Computed values

Within RPBE//r²SCAN+rVV10, the reaction O-H* + ZnEt2 → O-ZnEt* + C2H6 (first ligand exchange) on chlorinated α-Al2O3(0001) with 5.1 on-top Cl and 5.1 bridging OH per nm² (surface supercell of 1.37 nm²) (remark: not checked against measurements) is found to have an adsorption energy before reaction (negative if bound) of 0.91 eV, a reaction energy with both reactants and products at infinite separation of -0.23 eV, an E(separated products, best site found) − E(separated reactants) of -0.66 eV, an energy of the adsorbed products relative to the separated reactants, before desorption of -0.10 eV and an E_des (product) of -0.13 eV.
The reaction O-H* + SiMe3(NHSiMe3) → O-SiMe3* + SiMe3(NH2) (first ligand exchange) on amorphous InGaZnO4 with 6.9 OH per nm² (1.16 nm² cell) was studied in RPBE//r²SCAN+rVV10 (remark: not checked against measurements; one patch of a glass that a learned potential made), where its reactant adsorption energy (negative if bound) equals 0.30 eV, its E_rxn (non-interacting reactants to non-interacting products) equals -0.34 eV, its reaction energy at the best site found, after byproduct desorption and relative to the separated reactants equals -0.26 eV, its reaction energy ΔEr before product desorption, referenced to the separated reactants equals 0.24 eV and its energy cost of releasing the product molecule from the surface into the gas phase equals -0.58 eV.
The reaction H2S → SH* + H* (dissociative adsorption) on TiN(100) surface, no adsorbates or surface termination groups (surface supercell of 1.16 nm²) was studied in RPBE//r²SCAN+rVV10 (remark: not checked against measurements; its electronic state is in doubt), where its adsorption energy before reaction (negative if bound) equals -0.03 eV, its energy of the product relative to the separated reactants equals -0.14 eV and its best-site reaction energy, separated reactants to product (best of the sites found) equals -0.28 eV.
Within rev-vdW-DF2//r²SCAN+rVV10, the ligand transfer F* + HBr → Br* + HF, which hands Br to a top In atom (originally bonded to 6 F) on InF3(01-12) (1.17 nm² cell) (remark: not checked against measurements) is found to have an adsorption energy before reaction (negative if bound) of -0.33 eV, an energy of the separated products relative to the separated reactants of -0.54 eV, a ΔE from separated reactants to adsorbed products, prior to desorption of -1.06 eV and a reaction energy of the product desorption step of 0.53 eV.
The reaction H2Se(g) → SeH* + H* (dissociative adsorption) at the two atoms of one dimer (bare As and bare As) on clean GaAs(001)-c(4×4)β (the dimer is the middle one of its block, 1.28 nm² cell) was studied in rev-vdW-DF2//r²SCAN+rVV10 (remark: not checked against measurements), where its adsorption energy before reaction (negative if bound) equals -0.21 eV and its energy of the product relative to the separated reactants equals 0.55 eV.
Within rev-vdW-DF2//r²SCAN+rVV10, the reaction N-H* + ScCp3 → N-Sc(C5H5)2* + CpH (first ligand exchange) on β-Si3N4(0001) with respective NH2 and NH surface densities of 6.0 and 6.0 nm⁻² (simulation cell of area 1.50 nm²) (remark: not checked against measurements; a ligand has slipped in that state) is found to have a reactant adsorption energy (negative if bound) of -0.83 eV.
The etch step Br(g) → Br (on the site's own Ge), with none of the surface's bonds parted (the first reaction of Br• near the Ge-Ge dimer bond of (*Ge)2(*GeCl)GeCl) on Ge(100)-(2×1), with one Cl on each dimer atom (1.28 nm² cell) was studied in RPBE//r²SCAN+rVV10 (remark: not checked against measurements; without the halogen atom's spin-orbit coupling), where its adsorption energy before reaction (negative if bound) equals -0.01 eV.
Within rev-vdW-DF2//r²SCAN+rVV10, the ligand transfer F* + Al(C2H5)3 → C2H5* + AlF(C2H5)2, which hands C2H5 to a top Si atom (originally bonded to 3 O and 1 F) on amorphous SiO2 film surface carrying 4.1 fluorine atoms per nm² (cell area 1.45 nm²) (remark: not checked against measurements; one patch of a glass that a learned potential made; the surface is metastable, as it has a lower form) is found to have an adsorption energy before reaction (negative if bound) of -0.58 eV, an energy of the separated products relative to the separated reactants of -0.85 eV, a ΔE from separated reactants to adsorbed products, prior to desorption of -1.09 eV and a reaction energy of the product desorption step of 0.24 eV.
Within HSE06-D3(BJ)//r²SCAN+rVV10, the reaction Ge2H6(g) → Ge2H5* + H* (dissociative adsorption) at the two atoms of the upper terrace's last dimer (bare Si and bare Si) on stepped Si(001)-(2×1) with rebonded SB steps, H-terminated except at the reaction site (surface supercell of 4.73 nm²) (remark: not checked against measurements) is found to have an adsorption energy before reaction (negative if bound) of -0.54 eV and an energy of the product relative to the separated reactants of -2.72 eV.
Within RPBE//r²SCAN+rVV10, the reaction OH* + NH3 → NH2* + H2O (surface group's replacement) on hydroxylated anatase TiO2(001) surface with a terminal OH density of 4.7 nm⁻² (surface supercell of 1.28 nm²) (remark: not checked against measurements) is found to have an adsorption energy before reaction (negative if bound) of -0.20 eV, a reaction energy with both reactants and products at infinite separation of 0.79 eV, an energy of the adsorbed products relative to the separated reactants, before desorption of 1.17 eV and an E_des (product) of -0.38 eV.
Within HSE06-D3(BJ)//r²SCAN+rVV10, the ligand transfer O* + CH3COCl → O-CO(CH3)* + Cl*, which hands Cl to a top Mo atom (originally bonded to 6 O) on MoO3(010) (α phase, bare surface) (cell area 1.29 nm²) (remark: not checked against measurements; the slab may be too thin) is found to have an adsorption energy before reaction (negative if bound) of -0.35 eV and an E(product) − E(separated reactants) of 0.49 eV.
The etch step CF4(g) → CF3 (on 2 Zr) + F (on 1 Zr) (CF4 breaking its C-F bond) on ZrN(100) at zero adsorbate coverage (cell area 1.36 nm²) was studied in r²SCAN+rVV10 (remark: not checked against measurements; its electronic state is in doubt), where its adsorption energy before reaction (negative if bound) equals -0.34 eV and its E(product) − E(separated reactants) equals -3.79 eV.